Computed values

[r2SCAN] Dy₂Si₉B₃₆C (space group Cm) (remark: 4f moments left out): net magnetization = 0.00 Bohr magnetons per atom
[r2SCAN] CaIrGe₃ (space group I4mm): net magnetization = 0.00 Bohr magnetons per atom
[r2SCAN] Cs₂SnF₄ (space group I4/mmm): net magnetization = 0.00 Bohr magnetons per atom
[r²SCAN+rVV10] K13Sc24S40 (space group P3m1): net magnetization = 0.00 Bohr magnetons per atom
[r2SCAN] CsCo₄O₈ (space group P6₃/mmc) (remark: the magnetic order is undecided): net magnetization = 0.08 Bohr magnetons per atom
[r2SCAN] B2O3 (space group Pbcn): net magnetization = 0.00 Bohr magnetons per atom
[r2SCAN] BaCaS2 (space group R-3m): net magnetization = 0.00 Bohr magnetons per atom
[r²SCANh] Ga31BiAs8P24 (space group R3m): net magnetization = 0.00 Bohr magnetons per atom
[r²SCAN+rVV10] K₂BaSiTe₄ (space group I4̄2m): net magnetization = 0.00 Bohr magnetons per atom
[r²SCAN+rVV10] CsLiY₂Ge₂S₆ (space group R3̄): net magnetization = 0.00 Bohr magnetons per atom
[r2SCAN] LuHfTiRu₃ (space group P3m1): net magnetization = 0.00 Bohr magnetons per atom
[r2SCAN] Be₂PoTe (space group I4̄2d): net magnetization = 0.00 Bohr magnetons per atom